Calculated properties

rev-vdW-DF2 gives BN (Fmm2) (-1% uniaxial strain along [010]) a lowest optical phonon at the zone centre (negative if imaginary) of 741.4 cm⁻¹.